Calculated properties

DFT-r2SCAN gives monoclinic Mn3Co2S8 in C2/m a band gap pressure coefficient of -39.4 meV/GPa, a computed hydrostatic deformation potential of the gap (dE_g/dlnV) of 1.94 eV, a computed aV (lowest direct gap) of 1.92 eV, a slope of ln(magnetic moment) vs. ln(volume) of 0.35 and a bulk modulus of 49.2 GPa.
r2SCAN+U gives tetragonal Fe2MnF6 in P42/mnm a band gap pressure coefficient of 9.7 meV/GPa, a computed hydrostatic deformation potential of the gap (dE_g/dlnV) of -1.00 eV, a computed aV (lowest direct gap) of -1.53 eV, a slope of ln(magnetic moment) vs. ln(volume) of 0.06 and a bulk modulus of 103 GPa.
r2SCAN+U predicts that monoclinic CrSr2F8 in C2/m has a band gap pressure coefficient of -4.4 meV/GPa, a computed hydrostatic deformation potential of the gap (dE_g/dlnV) of 0.27 eV, a computed aV (lowest direct gap) of 0.25 eV, a slope of ln(magnetic moment) vs. ln(volume) of 0.07 and a bulk modulus of 62.1 GPa.
DFT-r2SCAN predicts that orthorhombic MgTeO4 in Pnc2 has a band gap pressure coefficient of 38.9 meV/GPa, a computed hydrostatic deformation potential of the gap (dE_g/dlnV) of -5.75 eV, a computed aV (lowest direct gap) of -5.75 eV and a bulk modulus of 148 GPa.
r2SCAN+U predicts that orthorhombic Fe2Mg3O7 in Cmc21 has a band gap pressure coefficient of -9.5 meV/GPa, a computed hydrostatic deformation potential of the gap (dE_g/dlnV) of 1.53 eV, a computed aV (lowest direct gap) of 1.46 eV, a slope of ln(magnetic moment) vs. ln(volume) of 0.25 and a bulk modulus of 160 GPa.
r2SCAN+U predicts that orthorhombic CoAg3F6 in Immm has a band gap pressure coefficient of -82.2 meV/GPa, a computed hydrostatic deformation potential of the gap (dE_g/dlnV) of 4.53 eV, a computed aV (lowest direct gap) of 3.01 eV and a bulk modulus of 55.1 GPa.
r2SCAN+rVV10 gives monoclinic KSnC2O4F in P21/c a band gap pressure coefficient of -107 meV/GPa, a computed hydrostatic deformation potential of the gap (dE_g/dlnV) of 2.09 eV and a bulk modulus of 19.6 GPa.
r2SCAN+U+rVV10 gives triclinic C4H14N2O10Te2V2 in P-1 a band gap pressure coefficient of -123 meV/GPa, a computed hydrostatic deformation potential of the gap (dE_g/dlnV) of 2.96 eV, a computed aV (lowest direct gap) of 2.79 eV and a bulk modulus of 24.1 GPa.
DFT-r2SCAN gives monoclinic Zr2LiNa3Se6 in C2/m a band gap pressure coefficient of -53.1 meV/GPa, a computed hydrostatic deformation potential of the gap (dE_g/dlnV) of 2.16 eV, a computed aV (lowest direct gap) of 1.48 eV and a bulk modulus of 40.6 GPa.
r2SCAN+rVV10 predicts that cisplatin (diamminedichloroplatinum(II)) has a band gap pressure coefficient of -40.4 meV/GPa, a computed hydrostatic deformation potential of the gap (dE_g/dlnV) of 0.80 eV, a computed aV (lowest direct gap) of 0.80 eV and a bulk modulus of 19.7 GPa.
r2SCAN+rVV10 gives monoclinic Ge4Te3Se in P2/c a band gap pressure coefficient of -89.7 meV/GPa, a computed hydrostatic deformation potential of the gap (dE_g/dlnV) of 2.98 eV and a bulk modulus of 33.2 GPa.
DFT-r2SCAN predicts that monoclinic Y2GeS5 in P21/c has a band gap pressure coefficient of -16.1 meV/GPa, a computed hydrostatic deformation potential of the gap (dE_g/dlnV) of 1.06 eV, a computed aV (lowest direct gap) of 0.16 eV and a bulk modulus of 65.5 GPa.
DFT-r2SCAN gives orthorhombic MnNa5S4 in Pmmn a band gap pressure coefficient of 28.2 meV/GPa, a computed hydrostatic deformation potential of the gap (dE_g/dlnV) of -0.84 eV, a computed aV (lowest direct gap) of -0.84 eV, a slope of ln(magnetic moment) vs. ln(volume) of 0.17 and a bulk modulus of 29.9 GPa.
r2SCAN+rVV10 predicts that TlHgCl3 in Pnma has a band gap pressure coefficient of -266 meV/GPa, a computed hydrostatic deformation potential of the gap (dE_g/dlnV) of 5.09 eV, a computed aV (lowest direct gap) of 5.05 eV and a bulk modulus of 19.1 GPa.
As measured, V2O5 (Pmmn) has a bulk modulus of 50 GPa. r2SCAN+rVV10 gives orthorhombic vanadium pentoxide (V2O5) in Pnma a band gap pressure coefficient of -24.3 meV/GPa, a computed hydrostatic deformation potential of the gap (dE_g/dlnV) of 1.04 eV, a computed aV (lowest direct gap) of 1.17 eV and a bulk modulus of 42.6 GPa.
r2SCAN+rVV10 predicts that C5H3AgO3 in P21/c has a band gap pressure coefficient of -67.8 meV/GPa, a computed hydrostatic deformation potential of the gap (dE_g/dlnV) of 1.40 eV, a computed aV (lowest direct gap) of 1.01 eV and a bulk modulus of 20.7 GPa.
r2SCAN+U gives monoclinic Co3O2F4 in P21/c a band gap pressure coefficient of -17.3 meV/GPa, a computed hydrostatic deformation potential of the gap (dE_g/dlnV) of 2.40 eV, a computed aV (lowest direct gap) of 2.49 eV, a slope of ln(magnetic moment) vs. ln(volume) of 0.25 and a bulk modulus of 139 GPa.
DFT-r2SCAN predicts that triclinic CuSeO4·H2O in P-1 has a band gap pressure coefficient of -51.8 meV/GPa, a computed hydrostatic deformation potential of the gap (dE_g/dlnV) of 1.82 eV, a computed aV (lowest direct gap) of 1.92 eV, a slope of ln(magnetic moment) vs. ln(volume) of 0.02 and a bulk modulus of 35.1 GPa.
In the lab, BeO (P63mc) shows a bulk modulus of 220.1 GPa (adiabatic). DFT-r2SCAN predicts that hexagonal beryllium oxide (BeO) in P63/m has a band gap pressure coefficient of 30.7 meV/GPa, a computed hydrostatic deformation potential of the gap (dE_g/dlnV) of -5.53 eV, a computed aV (lowest direct gap) of -6.18 eV and a bulk modulus of 180 GPa.
DFT-r2SCAN predicts that SrScPO in Pmc21 has a band gap pressure coefficient of -32.2 meV/GPa, a computed hydrostatic deformation potential of the gap (dE_g/dlnV) of 1.74 eV, a computed aV (lowest direct gap) of 3.41 eV and a bulk modulus of 53.9 GPa.
r2SCAN+rVV10 gives triclinic C8H15AlN4O8P2 in P-1 a band gap pressure coefficient of -21.4 meV/GPa, a computed hydrostatic deformation potential of the gap (dE_g/dlnV) of 0.44 eV, a computed aV (lowest direct gap) of 0.42 eV and a bulk modulus of 20.6 GPa.
r2SCAN+rVV10 predicts that triclinic C4H10BaN8O6 in P-1 has a band gap pressure coefficient of 30.0 meV/GPa, a computed hydrostatic deformation potential of the gap (dE_g/dlnV) of -0.64 eV, a computed aV (lowest direct gap) of -0.65 eV and a bulk modulus of 21.2 GPa.
DFT-r2SCAN predicts that orthorhombic IrSr2BaO5 in Immm has a band gap pressure coefficient of -3.9 meV/GPa, a computed hydrostatic deformation potential of the gap (dE_g/dlnV) of 0.47 eV, a computed aV (lowest direct gap) of 0.44 eV, a slope of ln(magnetic moment) vs. ln(volume) of 1.38 and a bulk modulus of 122 GPa.
r2SCAN+rVV10 gives triclinic C10H20CaN2O8S2 in P-1 a band gap pressure coefficient of -139 meV/GPa, a computed hydrostatic deformation potential of the gap (dE_g/dlnV) of 2.48 eV, a computed aV (lowest direct gap) of 2.09 eV and a bulk modulus of 17.9 GPa.